DFT results

crystal, space group, theory, result
YGa3Sc6N10, Pm, GGA-PBEsol, average bond length from Y to its 6 closest atoms 2.289 Å; average bond length from Ga to its 6 closest atoms 2.215 Å
Y3GaAlN5, Cm, GGA-PBEsol, average bond length from Y to its 6 closest atoms 2.374 Å
YAlSc2In2N6, "C2, no. 5", GGA-PBE, average bond length from Y to its 6 closest atoms 2.366 Å; average bond length from Al to its 6 closest atoms 2.187 Å